First-principles data

formula	system	theory	remark	result
amorphous HfO₂/amorphous InGa₃Zn₂O₈ heterostructure	O vacancy with added N (charge +1; 6.7 Å into the amorphous InGa3Zn2O8 from the interface; nearest its centre are N at 0.0 Å, O at 1.5 Å and Ga at 2.0 Å) in a stack	PBEsol on HSE06 geometries	atoms' shifts narrowly missed their lab check; one small model of the interface; includes a wider rearrangement of the stack	initial-state O 1s core-electron binding energy shift (ΔCEBE) induced by the defect on one atom lying 3.4 Å from its centre, the 3rd of 3 classes at that radius from highest to lowest value 0.03 eV; initial-state contribution to the defect-induced O 1s binding-energy shift ΔE_B of an individual atom 3.4 Å from the defect center (algebraically 2nd highest of 3 distinct shifts at that distance) 0.14 eV; defect-induced chemical shift of the oxygen 1s binding energy (initial state, one atom, highest value among 3 environments at 3.4 Å from the defect centre) 0.28 eV
gaseous CuH(vtms)	name: hydrido(vinyltrimethylsilane)copper	ωB97M-V//ωB97X-D3(BJ)	not checked against measurements	AIE (cation rearranges) 7.50 eV; adiabatic electron affinity 0.44 eV; vertical photodetachment energy of the anion 0.78 eV
bare Mo(110)	ordered monolayer of the phosphonic acid C6H7O3P (R-PO(OH)2 → RPO3H* + ½ H2, R = phenyl), 3.58 molecules per nm², 1 per cell	rev-vdW-DF2	this kind of calculation missed its lab check; such changes were mostly too negative	ΔΦ -1.90 eV
amorphous indium gallium zinc oxide with an atomic ratio of In:Ga:Zn = 2:2:1	O atom (bonded to 1 In and 2 Ga; 3.17 Å from the defect) at interstitial H (charge -1; as a hydroxyl; nearest metals Ga at 2.5 Å, In at 2.7 Å, Ga at 3.2 Å, In at 3.2 Å and Ga at 3.5 Å)	DFT (r2SCAN)	not checked against measurements; a learned potential made the glass; it may ionize in a larger cell; metals trap two of the electrons, and in HSE06 such forms are almost never as stable as charge +1; includes a lasting rearrangement of the glass; without the cell's charged background, about 0.2 eV higher per unit of positive charge; with the core hole its sign may differ	initial-state O 1s core-level binding energy shift relative to the O average in the defect-free film 0.23 eV; initial-state O 1s core-level binding energy shift relative to the same atom in the defect-free structure -0.03 eV